According to r²SCAN+rVV10, Ni2BiS (Pmma) has a resistivity times mean free path along worst axis of 41.7 ×10⁻¹⁶ Ω m².

At the r²SCAN + SOC level, RbSrGeCl5 (C2/c) shows a r2SCAN gap with the coupling of 4.22 eV.

At the hybrid DFT (HSE06) level, CrZr3Se8 (R-3m) shows a theoretical band gap of 0.00 eV.

According to r²SCAN+U, Ba2CrNpO6 (Fm-3m) has an electrons per atom (filled shells, Np 5f) of 3.6, a band centre from the valence band top (filled shells, Np 5f) of -2.06 eV, an electrons per atom (filled shells, O 2p) of 4.9 and a band centre from the valence band top (filled shells, O 2p) of -3.25 eV.

According to r²SCAN+U, MnSnSbO6 (C2/c) has an energy above hull of 140 meV/atom, a density of 6.31 g/cm³ and a formation energy with spin-orbit coupling of -1.728 eV/atom.

At the r²SCAN + SOC level, potassium dititanate (C2/m) shows a valence spin splitting of 0.00 meV, a valence spin splitting coefficient α of 0.00 eV Å, a conduction spin splitting of 0.00 meV and a conduction spin splitting coefficient α of 0.00 eV Å.

According to DFT (r2SCAN), SrPtZnAl (R3m) has a states at Fermi level with spin-orbit coupling of 0.37 per eV per atom.

At the r²SCAN+rVV10 level, AgScTe2 (P-421m) shows a bulk modulus of 54 GPa.